r2SCAN meta-GGA run on AlN (space group P63mc, no. 186), Na_i at a pure-edge threading dislocation with b = 1/3⟨11-20⟩, Burgers vector 1/3⟨11-20⟩, line along [0001], glide plane (1-100), core structure: 4 ring, one defect per 10.0 Å of line (remark: not checked against measurements) finished: (+1/-1) transition level above the bulk valence band maximum for the defect at the dislocation core = 2.32 eV, (-1/-2) transition level above the bulk valence band maximum for the defect at the dislocation core = 2.90 eV, (+1/-1) transition level above the bulk valence band maximum for the defect in bulk material = 4.78 eV
r2SCAN meta-GGA run on SiC (space group P63mc, no. 186), Si substituting for C at the 90° C-core basal Shockley partial, 4H polytype, Burgers vector 1/3⟨1-100⟩, line along ⟨11-20⟩, glide plane (0001), core structure: glide set, with the double-period reconstruction, one defect per 12.3 Å of line (remark: not checked against measurements) finished: (+1/0) transition level above the bulk valence band maximum for the defect at the dislocation core = 0.52 eV, (+1/0) transition level above the bulk valence band maximum for the defect in bulk material = 0.07 eV